Relaxed structures from a DFT study of interstitial H in amorphous Al-Sn-Zn oxide (Al:Sn:Zn = 1:2:4)

They can include metastable forms and reference structures, such as a clean host or a free molecule. Learned potentials proposed many of the starting structures, and made any amorphous part.

A periodic cell (Al10HO95Sn20Zn40, charge +1), relaxed in r2SCAN:
166
Lattice="12.7325 0 0 0 12.7325 0 0 0 12.7325" pbc="T T T"
O 9.079 6.95 0.021
Sn 9.108 8.94 0.133
O 7.99 4.273 0.225
Sn 5.856 8.441 0.151
O 11.674 11.493 0.216
Zn 5.143 0.684 0.257
Zn 1.154 5.294 0.443
O 7.959 1.317 0.652
O 12.053 6.803 0.685
Zn 0.732 10.837 0.723
O 10.554 1.846 0.933
O 5.188 2.582 0.859
O 0.515 1.551 1.133
O 4.27 9.21 1.101
Zn 2.487 1.398 1.222
Zn 7.841 5.903 1.244
O 6.17 6.836 1.195
O 7.421 9.345 1.247
Zn 7.003 3.052 1.371
O 0.6 8.906 1.391
Sn 12.011 3.219 1.572
O 10.472 4.537 1.648
Zn 4.786 5.607 1.616
Zn 2.665 8.13 1.582
O 8.712 11.683 1.579
O 3.925 0.075 1.674
O 10.263 9.124 1.818
Zn 10.623 11.016 1.828
Zn 4.201 10.861 2.009
Sn 9.201 0.896 2.234
O 0.639 4.62 2.189
O 2.953 3.029 2.306
O 1.269 11.684 2.292
Sn 11.887 8.036 2.45
Al 7.539 10.645 2.443
O 3.197 6.181 2.545
O 6.013 4.479 2.709
O 6.017 11.319 2.767
Zn 0.091 0.488 2.859
O 8.357 2.703 2.898
Zn 4.754 2.93 2.923
O 10.909 12.572 2.87
O 11.838 2.291 3.331
Zn 9.996 5.206 3.335
O 8.211 6.202 3.292
O 2.496 9.008 3.369
Zn 4.941 0.031 3.45
Sn 2.232 4.498 3.45
O 10.788 7.022 3.672
O 8.353 9.877 3.84
Zn 9.034 7.954 3.851
Al 6.834 5.343 4.013
O 12.343 9.426 3.971
Sn 1.37 10.609 3.991
O 5.652 1.638 4.098
O 3.619 11.374 4.09
O 8.662 0.398 4.18
Zn 2.963 7.324 4.25
Sn 7.523 2.056 4.58
O 1.601 6.002 4.639
O 0.235 12.206 4.697
O 1.37 3.055 4.831
O 3.865 3.92 4.794
Zn 10.714 12.702 4.806
Sn 12.081 3.208 5.035
O 10.397 4.322 4.984
O 5.742 6.295 4.975
O 7.165 4.03 5.251
Zn 11.281 9.465 5.561
Sn 4.066 10.127 5.557
O 3.821 8.148 5.812
O 9.503 8.573 5.797
O 6.162 9.495 5.848
Sn 8.282 10.366 5.76
O 11.479 1.516 5.934
O 2.025 10.283 5.926
Zn 5.285 4.47 6.128
O 10.183 11.269 6.123
Sn 2.969 2.754 6.171
Zn 0.546 0.278 6.389
Zn 1.259 5.715 6.442
O 8.107 1.848 6.477
O 2.373 0.931 6.641
O 12.453 4.398 6.635
Sn 5.608 7.497 6.566
Zn 10.659 5.222 6.685
O 7.178 11.797 6.686
O 4.791 2.666 7.104
Zn 8.001 3.818 7.071
Zn 1.325 9.02 7.125
Zn 10.186 1.995 7.243
O 7.466 6.703 7.239
O 4.551 11.094 7.237
O 12.204 9.748 7.26
O 2.294 4.24 7.383
Al 7.864 0.432 7.516
O 4.912 5.814 7.603
O 1.179 7.166 7.635
Sn 9.007 7.871 7.704
O 8.018 9.638 7.666
Al 6.2 10.322 7.692
O 9.807 3.778 7.814
O 10.656 6.748 7.796
Al 10.747 11.715 7.85
Zn 3.488 12.57 7.789
H 11.742 9.395 8.034
O 12.223 12.715 8.013
O 9.555 0.337 8.107
Zn 0.569 3.603 8.143
O 5.475 8.678 8.228
O 6.832 3.883 8.543
Zn 3.528 4.944 8.728
Zn 6.494 5.789 8.798
O 7.182 1.045 8.988
Sn 5.616 2.379 9.039
O 2.218 9.107 9.123
O 10.368 10.606 9.137
O 1.185 2.132 9.242
O 4.611 0.557 9.337
Al 1.634 7.415 9.282
O 2.044 12.444 9.267
O 6.482 10.899 9.385
Al 0.337 0.397 9.526
O 12.232 4.36 9.61
Zn 11.443 6.455 9.575
Zn 10.181 4.091 9.713
O 8.97 8.057 9.676
O 3.841 3.316 9.765
Zn 4.462 8.973 9.789
O 2.854 6.343 9.926
Zn 8.903 1.097 10.014
Zn 7.961 9.774 10.016
Zn 2.918 1.43 10.056
O 0.214 7.399 10.324
Sn 1.975 10.718 10.29
Al 5.375 11.919 10.3
O 0.042 11.499 10.379
O 7.188 5.841 10.514
O 3.982 10.784 10.506
O 9.078 2.894 10.689
O 10.041 5.775 10.745
Al 8.511 6.866 10.944
O 12.409 1.337 10.963
O 5.958 2.749 11.029
Sn 0.453 3.183 10.974
Sn 10.863 10.991 11.037
Zn 7.39 4.026 11.064
O 9.888 0.083 11.286
O 4.554 7.9 11.393
O 7.38 8.413 11.543
Al 3.443 6.547 11.584
O 8.912 10.523 11.667
O 11.107 9.057 11.804
O 6.152 12.302 11.821
Sn 4.162 3.316 11.911
O 2.039 3.99 11.866
O 3.286 1.47 11.98
O 1.473 9.794 11.959
Sn 0.206 8.163 12.192
Zn 8.076 12.324 12.349
O 12.134 4.065 12.428
O 4.314 5.246 12.399
Zn 11.708 0.673 12.608
Zn 9.23 2.764 12.607
O 2.03 7.012 12.617
Zn 10.637 5.565 12.706

A periodic cell (Al10HO95Sn20Zn40, charge +1), relaxed in HSE06:
166
Lattice="12.7325 0 0 0 12.7325 0 0 0 12.7325" pbc="T T T"
O 9.079 6.962 0.017
Sn 9.106 8.941 0.125
Zn 5.121 0.691 0.242
O 7.999 4.268 0.233
Sn 5.863 8.425 0.156
O 11.671 11.503 0.201
Zn 1.183 5.274 0.439
O 7.969 1.312 0.654
O 12.044 6.834 0.688
Zn 0.723 10.841 0.72
O 5.179 2.598 0.846
O 10.558 1.848 0.948
O 0.517 1.552 1.138
O 4.286 9.199 1.091
Zn 2.499 1.411 1.228
Zn 7.847 5.9 1.249
O 6.171 6.826 1.188
O 7.428 9.339 1.241
Zn 6.999 3.046 1.364
O 0.581 8.916 1.377
Sn 12.021 3.217 1.58
Zn 4.787 5.597 1.615
Zn 2.664 8.135 1.566
O 8.702 11.687 1.583
O 3.932 0.065 1.673
O 10.496 4.538 1.656
O 10.259 9.149 1.789
Zn 10.613 11.043 1.803
Zn 4.223 10.847 2.01
Sn 9.197 0.898 2.23
O 0.661 4.604 2.183
O 2.956 3.018 2.34
O 1.263 11.67 2.302
Sn 11.865 8.07 2.429
Al 7.548 10.632 2.446
O 3.197 6.157 2.547
O 6.015 4.474 2.716
O 6.029 11.303 2.766
Zn 0.091 0.48 2.87
O 8.348 2.686 2.896
Zn 4.759 2.932 2.939
O 10.899 12.585 2.869
O 11.873 2.303 3.337
Zn 10.021 5.224 3.337
O 8.213 6.188 3.299
O 2.466 8.994 3.347
Zn 4.946 0.011 3.447
Sn 2.234 4.492 3.458
O 10.782 7.055 3.648
Zn 9.016 7.943 3.874
O 8.344 9.873 3.857
Al 6.844 5.323 4.019
O 12.336 9.427 3.961
Sn 1.365 10.591 3.985
O 5.663 1.621 4.09
O 3.636 11.337 4.089
O 8.659 0.405 4.165
Zn 2.947 7.324 4.235
Sn 7.519 2.046 4.569
O 1.613 5.984 4.646
O 0.246 12.183 4.702
O 1.373 3.071 4.848
O 3.86 3.915 4.809
Zn 10.691 12.707 4.802
Sn 12.093 3.207 5.04
O 10.441 4.338 4.978
O 5.779 6.28 4.998
O 7.171 4.005 5.247
Zn 11.273 9.479 5.556
Sn 4.069 10.117 5.562
O 3.857 8.146 5.772
O 9.493 8.581 5.813
Sn 8.274 10.355 5.774
O 11.479 1.518 5.921
O 6.17 9.491 5.858
O 2.034 10.243 5.902
Zn 5.286 4.474 6.133
O 10.165 11.275 6.129
Sn 2.966 2.764 6.181
Zn 0.548 0.275 6.384
Zn 1.256 5.708 6.448
O 8.111 1.825 6.456
O 2.372 0.948 6.64
O 12.46 4.377 6.647
Sn 5.614 7.497 6.567
Zn 10.674 5.204 6.707
O 7.181 11.788 6.686
O 4.775 2.663 7.115
Zn 7.999 3.775 7.074
Zn 1.308 9.028 7.145
Zn 10.187 1.986 7.23
O 12.203 9.755 7.245
O 4.55 11.098 7.219
O 7.464 6.733 7.25
O 2.297 4.236 7.394
Al 7.857 0.427 7.51
O 4.915 5.827 7.605
O 1.184 7.163 7.644
Sn 9.002 7.881 7.713
O 8.018 9.64 7.679
Al 6.192 10.316 7.687
O 9.803 3.764 7.815
O 10.632 6.75 7.8
Al 10.741 11.735 7.849
Zn 3.49 12.577 7.785
O 12.217 -0.001 8.017
H 11.722 9.497 8.044
O 9.544 0.341 8.111
Zn 0.581 3.607 8.166
O 5.453 8.683 8.216
O 6.81 3.881 8.521
Zn 3.532 4.957 8.73
Zn 6.513 5.787 8.788
O 7.17 1.056 8.968
Sn 5.609 2.383 9.036
O 2.19 9.116 9.126
O 10.414 10.606 9.127
O 4.607 0.564 9.334
O 1.188 2.127 9.266
Al 1.626 7.42 9.288
O 2.038 12.437 9.268
O 6.46 10.89 9.382
Al 0.336 0.401 9.532
O 12.232 4.339 9.628
Zn 11.415 6.506 9.585
Zn 10.194 4.091 9.72
O 8.971 8.054 9.68
O 3.849 3.322 9.766
Zn 4.464 8.979 9.797
O 2.853 6.358 9.93
Zn 8.898 1.106 10.004
Zn 7.931 9.758 10.03
Zn 2.919 1.431 10.06
O 0.213 7.4 10.335
Sn 1.963 10.72 10.287
Al 5.362 11.921 10.293
O 0.043 11.509 10.387
O 7.206 5.838 10.507
O 3.965 10.79 10.5
O 9.084 2.895 10.69
O 10.047 5.778 10.753
Al 8.518 6.862 10.947
O 12.401 1.343 10.964
O 5.954 2.765 11.014
Sn 0.447 3.176 10.984
Sn 10.863 10.996 11.03
Zn 7.399 4.028 11.075
O 9.865 0.062 11.272
O 4.561 7.898 11.399
O 7.372 8.41 11.548
Al 3.44 6.556 11.585
O 8.918 10.507 11.659
O 11.116 9.071 11.796
O 6.143 12.309 11.805
Sn 4.167 3.322 11.896
O 2.038 3.97 11.854
O 1.463 9.797 11.948
O 3.296 1.484 11.98
Sn 0.202 8.173 12.192
O 12.149 4.055 12.442
O 4.295 5.244 12.392
Zn 8.068 12.317 12.351
Zn 11.723 0.684 12.62
Zn 9.234 2.753 12.609
O 2.024 7.016 12.616
Zn 10.654 5.574 12.718

A periodic cell (Al10O95Sn20Zn40), relaxed in r2SCAN:
165
Lattice="12.7325 0 0 0 12.7325 0 0 0 12.7325" pbc="T T T"
O 9.103 6.951 0.024
Sn 5.883 8.428 0.148
Sn 9.089 8.947 0.122
O 8.009 4.268 0.216
Zn 5.132 0.701 0.261
O 11.691 11.519 0.256
Zn 1.15 5.332 0.449
O 7.943 1.327 0.65
O 12.076 6.808 0.674
Zn 0.75 10.852 0.741
O 5.187 2.606 0.846
O 10.548 1.866 0.944
O 4.288 9.203 1.096
Zn 2.483 1.404 1.228
O 0.513 1.56 1.15
Zn 7.874 5.901 1.24
O 6.191 6.823 1.196
O 7.407 9.359 1.243
Zn 7.006 3.068 1.37
O 0.594 8.923 1.377
Sn 12.011 3.237 1.577
Zn 4.793 5.612 1.613
Zn 2.673 8.138 1.569
O 8.709 11.692 1.585
O 3.917 0.077 1.676
O 10.482 4.561 1.652
O 10.251 9.134 1.806
Zn 10.619 11.024 1.863
Zn 4.21 10.858 1.999
Sn 9.189 0.905 2.224
O 0.651 4.628 2.187
O 2.952 3.026 2.313
O 1.288 11.698 2.302
Sn 11.879 8.056 2.439
Al 7.527 10.657 2.438
O 3.2 6.173 2.539
O 6.017 4.472 2.71
O 6.007 11.34 2.752
Zn 0.09 0.494 2.893
O 8.347 2.704 2.905
Zn 4.752 2.932 2.923
O 10.898 12.595 2.891
O 11.841 2.312 3.332
Zn 10.009 5.211 3.344
O 8.222 6.19 3.289
O 2.47 8.999 3.348
Zn 4.903 0.008 3.485
Sn 2.236 4.499 3.458
O 10.795 7.023 3.655
O 8.318 9.859 3.821
Zn 9.041 7.951 3.861
O 12.309 9.467 3.933
Al 6.858 5.318 4.017
Sn 1.366 10.61 4.001
O 8.604 0.374 4.14
O 5.625 1.628 4.092
O 3.61 11.343 4.128
Zn 2.94 7.331 4.244
Sn 7.498 2.036 4.577
O 1.594 6.001 4.639
O 0.278 12.225 4.692
Zn 10.61 0.017 4.818
O 1.371 3.061 4.832
O 3.87 3.929 4.801
Sn 12.081 3.213 5.041
O 10.387 4.312 4.987
O 5.775 6.277 4.975
O 7.183 4.006 5.26
Zn 11.278 9.594 5.555
Sn 4 10.095 5.621
Sn 8.242 10.369 5.737
O 3.848 8.111 5.783
O 9.503 8.588 5.772
O 11.497 1.506 5.906
O 6.154 9.502 5.852
O 1.969 10.21 5.936
Zn 5.322 4.457 6.138
O 10.062 11.323 6.063
Sn 2.955 2.787 6.187
Zn 0.517 0.274 6.399
O 8.098 1.785 6.451
Zn 1.22 5.805 6.452
O 12.465 4.413 6.625
Sn 5.632 7.496 6.551
O 2.352 0.962 6.663
Zn 10.641 5.16 6.705
O 7.137 11.787 6.702
O 4.78 2.67 7.11
Zn 8.097 3.68 7.077
O 7.488 6.735 7.223
Zn 0.951 9.234 7.263
O 11.982 10.091 7.257
O 4.522 11.097 7.264
Zn 10.39 1.836 7.417
O 2.296 4.305 7.379
Al 7.905 0.394 7.517
O 4.944 5.814 7.599
O 1.051 7.267 7.614
Sn 9.048 7.885 7.674
O 8.031 9.643 7.66
Al 6.197 10.334 7.689
O 9.897 3.649 7.835
O 10.629 6.684 7.791
Al 10.883 11.469 7.831
Zn 3.484 12.6 7.789
O 12.172 0.064 8.04
O 9.576 0.245 8.122
Zn 0.587 3.656 8.151
O 5.461 8.691 8.202
O 6.867 3.87 8.491
Zn 3.546 4.985 8.723
Zn 6.56 5.776 8.752
O 7.202 1.037 8.98
Sn 5.644 2.382 9.027
O 2.094 9.186 9.078
O 1.191 2.166 9.246
Al 1.603 7.476 9.238
O 4.618 0.573 9.335
O 10.166 10.688 9.264
O 2.036 12.478 9.287
O 6.497 10.887 9.392
Al 0.327 0.429 9.536
O 12.251 4.383 9.621
Zn 11.415 6.539 9.572
Zn 10.215 4.104 9.723
O 9.016 8.068 9.653
O 3.859 3.346 9.754
Zn 4.6 9.019 9.826
Zn 8.246 9.963 9.837
O 2.847 6.414 9.884
Zn 8.962 1.069 9.977
Zn 2.927 1.462 10.047
O 0.218 7.4 10.336
Sn 1.973 10.744 10.289
Al 5.395 11.93 10.289
O 0.014 11.515 10.36
O 7.212 5.843 10.485
O 3.99 10.797 10.49
O 9.092 2.886 10.663
O 10.045 5.788 10.74
Al 8.508 6.902 10.928
O 12.436 1.359 10.988
O 5.973 2.774 11.013
Sn 0.47 3.211 10.978
Zn 7.421 4.037 11.052
Sn 10.868 11.037 11.098
O 9.898 0.132 11.35
O 4.575 7.913 11.388
Al 3.438 6.575 11.553
O 7.415 8.397 11.55
O 8.91 10.561 11.712
O 11.112 9.084 11.814
O 6.14 12.326 11.82
Sn 4.173 3.344 11.895
O 2.05 4.035 11.862
O 3.283 1.503 11.976
O 1.478 9.828 11.962
Sn 0.207 8.188 12.184
O 12.137 4.071 12.432
O 4.323 5.279 12.372
Zn 8.062 12.333 12.353
Zn 11.729 0.701 12.637
Zn 9.227 2.732 12.573
O 2.044 7.042 12.608
Zn 10.646 5.578 12.698

A periodic cell (Al10HO95Sn20Zn40, charge -1), relaxed in r2SCAN:
166
Lattice="12.7325 0 0 0 12.7325 0 0 0 12.7325" pbc="T T T"
Sn 5.864 8.388 0.058
Zn 5.213 0.804 0.239
O 8.108 4.245 0.169
Sn 9.063 8.931 0.16
Zn 1.201 5.326 0.329
O 11.586 11.411 0.35
O 7.908 1.325 0.614
O 5.201 2.686 0.825
Zn 0.515 10.575 0.946
O 10.503 1.746 1.027
O 6.217 6.782 1.096
O 4.252 9.182 1.069
O 7.268 9.405 1.146
Zn 2.44 1.379 1.176
O 0.481 1.514 1.204
Zn 7.942 5.879 1.231
Zn 7.068 3.082 1.318
Zn 2.537 8.289 1.413
O 0.376 8.547 1.474
O 3.921 0.107 1.607
Sn 11.951 3.21 1.551
Zn 4.844 5.567 1.56
Zn 4.334 10.971 1.575
O 8.681 11.686 1.566
O 10.507 4.605 1.653
O 9.986 9.09 1.899
O 0.673 4.566 2.056
Zn 10.629 10.86 2.113
Sn 9.125 0.842 2.223
O 1.317 11.64 2.244
O 2.952 2.909 2.354
Al 7.468 10.667 2.37
O 3.285 6.032 2.579
O 5.953 11.393 2.628
O 6.087 4.479 2.701
Zn 0.031 0.516 2.903
O 8.301 2.644 2.906
Zn 4.781 2.955 2.878
O 10.851 12.552 3
O 8.322 6.241 3.237
O 11.791 2.35 3.344
Zn 10.183 5.386 3.326
Sn 2.196 4.432 3.389
O 2.06 8.757 3.39
Zn 4.806 12.69 3.447
Sn 0.081 7.972 3.498
Zn 9.323 8.132 3.54
O 11.057 7.115 3.618
O 8.219 9.95 3.793
O 12.235 9.937 3.863
Al 6.953 5.365 3.979
O 5.538 1.595 4.083
Zn 3.148 7.19 4.146
Sn 1.456 10.836 4.059
O 8.495 0.341 4.155
O 3.578 11.239 4.151
O 1.437 6.067 4.451
Sn 7.412 2.026 4.568
O 0.544 12.511 4.675
O 1.347 3.099 4.829
O 3.83 3.981 4.793
Zn 10.422 0.146 4.869
O 5.816 6.309 4.917
O 10.424 4.425 4.98
Sn 12.045 3.242 5.051
O 7.178 4.022 5.234
H 0.143 8.049 5.372
Zn 11.192 9.775 5.5
O 3.848 8.072 5.691
O 9.477 8.672 5.671
Sn 3.968 10.068 5.715
Sn 8.179 10.4 5.695
O 6.094 9.528 5.848
O 11.438 1.54 5.936
O 1.936 10.205 5.961
Zn 5.325 4.47 6.085
O 9.994 11.391 6.089
Sn 2.961 2.785 6.165
Zn 1.208 5.796 6.345
O 8.063 1.791 6.434
Zn 0.469 0.357 6.459
Sn 5.644 7.497 6.52
O 12.486 4.415 6.644
O 2.343 0.993 6.728
Zn 10.689 5.227 6.735
O 7.095 11.797 6.718
Zn 0.707 8.972 6.889
Zn 8.08 3.706 7.047
O 4.79 2.678 7.073
O 7.485 6.741 7.203
O 11.922 10.09 7.243
O 2.293 4.317 7.33
O 4.491 11.093 7.323
Al 7.881 0.406 7.515
Zn 10.345 1.894 7.462
O 4.933 5.818 7.553
O 1.214 7.236 7.567
Sn 9.044 7.925 7.564
O 7.999 9.648 7.63
O 10.676 6.817 7.72
Al 6.185 10.336 7.715
O 9.87 3.716 7.791
Al 10.849 11.461 7.856
Zn 3.417 12.572 7.853
O 12.156 0.027 8.069
O 9.557 0.277 8.131
Zn 0.638 3.63 8.177
O 5.433 8.684 8.172
O 6.843 3.867 8.463
Zn 3.523 4.996 8.692
Zn 6.54 5.769 8.732
O 7.176 1.037 8.976
Sn 5.62 2.376 9.009
Al 1.594 7.485 9.229
O 1.175 2.057 9.254
O 2.367 9.078 9.282
O 10.121 10.695 9.287
O 2.032 12.343 9.349
O 4.594 0.56 9.358
O 6.469 10.882 9.41
Al 0.346 0.284 9.565
O 12.24 4.193 9.615
O 9.085 8.039 9.587
O 3.829 3.342 9.722
Zn 10.262 4.13 9.696
Zn 11.125 7.025 9.656
Zn 4.399 9.014 9.728
O 2.756 6.329 9.904
Zn 8.206 9.923 9.873
Zn 8.951 1.044 9.981
Zn 2.887 1.411 10.062
O 0.124 7.677 10.17
O 12.719 11.335 10.348
Al 5.361 11.907 10.329
Sn 1.949 10.633 10.434
O 7.149 5.835 10.479
O 9.094 2.875 10.599
O 9.964 5.799 10.629
O 3.973 10.797 10.643
Al 8.458 6.9 10.894
O 5.957 2.785 10.99
Sn 0.372 3.047 10.999
Zn 7.453 4.018 11.026
O 12.588 1.108 11.086
Sn 10.834 10.988 11.143
O 4.593 7.884 11.304
O 9.911 0.12 11.357
Al 3.44 6.579 11.519
O 7.42 8.397 11.468
O 8.876 10.541 11.714
Sn 4.144 3.336 11.848
O 11.022 9.005 11.84
O 6.134 12.318 11.842
O 1.937 3.897 11.894
O 3.312 1.485 11.971
O 1.39 9.724 12.123
Sn 0.097 8.057 12.194
O 11.707 3.572 12.3
O 4.266 5.251 12.344
Zn 8.067 12.309 12.357
Zn 9.337 2.663 12.504
Zn 10.566 5.458 12.587
O 12.298 6.243 12.583
O 2.131 7.069 12.61
Zn 11.729 0.6 12.725
O 9.082 6.933 12.697

A periodic cell (Al10HO95Sn20Zn40, charge -1), relaxed in HSE06:
166
Lattice="12.7325 0 0 0 12.7325 0 0 0 12.7325" pbc="T T T"
Sn 5.871 8.371 0.049
Sn 9.055 8.931 0.146
Zn 5.193 0.825 0.216
O 8.103 4.245 0.18
Zn 1.205 5.328 0.336
O 11.579 11.424 0.335
O 7.909 1.326 0.622
O 5.187 2.711 0.816
Zn 0.51 10.597 0.931
O 10.499 1.756 1.041
O 4.266 9.182 1.028
O 6.212 6.778 1.089
O 7.266 9.402 1.133
Zn 2.447 1.386 1.188
O 0.479 1.512 1.208
Zn 7.94 5.884 1.233
Zn 7.058 3.082 1.323
Zn 2.542 8.311 1.391
O 0.341 8.583 1.453
Zn 4.378 10.967 1.544
O 3.934 0.097 1.594
Sn 11.961 3.21 1.561
Zn 4.843 5.56 1.561
O 8.664 11.698 1.572
O 10.53 4.607 1.658
O 9.952 9.12 1.884
O 0.696 4.54 2.058
Zn 10.591 10.897 2.068
Sn 9.118 0.853 2.223
O 1.317 11.631 2.25
O 2.954 2.881 2.398
Al 7.474 10.65 2.373
O 3.287 5.991 2.588
O 5.959 11.365 2.636
O 6.091 4.476 2.71
Zn 0.026 0.517 2.914
O 8.295 2.636 2.91
Zn 4.783 2.958 2.904
O 10.838 12.566 2.995
O 8.322 6.233 3.241
Zn 10.201 5.402 3.326
O 11.819 2.364 3.351
Sn 2.203 4.411 3.405
O 2.037 8.745 3.351
Zn 4.811 12.675 3.433
Sn 0.043 8.044 3.454
Zn 9.298 8.138 3.522
O 11.048 7.156 3.577
O 8.21 9.949 3.81
O 12.244 9.97 3.884
Al 6.962 5.349 3.987
O 8.493 0.351 4.141
O 5.558 1.576 4.074
Zn 3.096 7.179 4.14
Sn 1.47 10.846 4.058
O 3.58 11.226 4.157
O 1.482 6.005 4.49
Sn 7.412 2.02 4.563
O 0.573 12.511 4.678
O 3.84 3.947 4.81
Zn 10.4 0.146 4.866
O 1.354 3.089 4.853
O 5.846 6.29 4.943
O 10.482 4.447 4.972
Sn 12.065 3.238 5.058
O 7.186 4.001 5.234
H 0.171 8.008 5.306
Zn 11.179 9.782 5.511
O 3.877 8.078 5.649
O 9.467 8.68 5.691
Sn 3.983 10.059 5.704
Sn 8.176 10.386 5.71
O 11.44 1.54 5.926
O 6.104 9.521 5.851
O 1.954 10.176 5.932
Zn 5.328 4.469 6.09
O 9.981 11.39 6.097
Sn 2.965 2.785 6.182
O 8.064 1.77 6.419
Zn 1.213 5.775 6.368
Zn 0.477 0.365 6.458
Sn 5.641 7.495 6.518
O 2.347 1.004 6.74
O 12.493 4.382 6.666
O 7.104 11.785 6.719
Zn 10.707 5.208 6.755
Zn 0.724 8.984 6.894
O 4.78 2.667 7.093
Zn 8.072 3.666 7.06
O 7.473 6.761 7.212
O 11.934 10.102 7.237
O 4.492 11.095 7.296
O 2.299 4.299 7.351
Al 7.882 0.398 7.513
Zn 10.354 1.888 7.452
O 4.933 5.828 7.555
O 1.198 7.24 7.573
Sn 9.03 7.923 7.566
O 7.992 9.64 7.642
O 10.653 6.821 7.713
Al 6.176 10.329 7.708
O 9.864 3.707 7.796
Al 10.857 11.464 7.858
Zn 3.423 12.57 7.855
O 12.157 0.034 8.074
O 9.553 0.284 8.137
Zn 0.65 3.615 8.201
O 5.404 8.688 8.152
O 6.823 3.863 8.455
Zn 3.526 5.003 8.699
Zn 6.55 5.766 8.727
O 7.166 1.045 8.959
Sn 5.614 2.376 9.011
Al 1.581 7.49 9.233
O 1.183 2.046 9.28
O 2.345 9.085 9.279
O 10.132 10.7 9.287
O 4.592 0.562 9.361
O 6.453 10.875 9.404
O 2.026 12.336 9.355
Al 0.345 0.286 9.572
O 12.239 4.158 9.632
Zn 11.105 7.058 9.647
O 9.09 8.036 9.585
O 3.837 3.346 9.73
Zn 10.265 4.13 9.708
Zn 4.387 9.014 9.725
O 2.749 6.344 9.904
Zn 8.21 9.928 9.861
Zn 8.947 1.054 9.975
Zn 2.891 1.406 10.072
O 0.117 7.68 10.177
Al 5.35 11.901 10.323
Sn 1.937 10.633 10.426
O 12.713 11.343 10.356
O 7.171 5.832 10.471
O 9.096 2.877 10.611
O 9.978 5.808 10.637
O 3.956 10.8 10.632
Al 8.471 6.895 10.897
O 5.949 2.792 10.982
Sn 0.375 3.038 11.014
Zn 7.451 4.018 11.039
O 12.573 1.114 11.083
Sn 10.827 10.998 11.141
O 4.603 7.877 11.297
O 9.887 0.107 11.354
Al 3.434 6.589 11.518
O 7.425 8.386 11.473
O 8.877 10.532 11.708
Sn 4.144 3.349 11.837
O 11.024 9.021 11.838
O 6.121 12.32 11.832
O 1.934 3.896 11.886
O 3.316 1.508 11.975
O 1.38 9.732 12.109
Sn 0.09 8.073 12.187
O 11.734 3.573 12.321
O 4.252 5.254 12.33
Zn 8.055 12.307 12.363
Zn 9.329 2.668 12.519
Zn 10.59 5.472 12.597
O 12.313 6.269 12.602
O 2.131 7.086 12.609
Zn 11.724 0.617 12.73
O 9.087 6.942 12.699
